Crystal  Space group  System  Theory  Calculated Eg [eV]
Ga₅AlPAs₅  No. 156  +1% [11̄00] uniaxial strain  HSE06@PBE  1.1
ordered Sc₀.₅In₀.₅N  No. 166  -  HSE06  3.1